Computed values

diamond cubic Si, interstitial Mn atom ($\mathrm{Mn_{i}}$), charge 0, spin 3/2, about C3v symmetry, nucleus: Mn with 10 Si at 2.42 to 2.79 Å, part of the defect and with the most spin | DFT-HSE06 | spin density integrated over the atom's Voronoi cell: 3.579 electrons | atomic s spin population ρ$_s$ (PAW sphere): 0.021 electrons | atomic p spin population ρ$_p$ (PAW sphere): 0.021 electrons | integrated d spin density inside the atomic PAW sphere: 3.477 electrons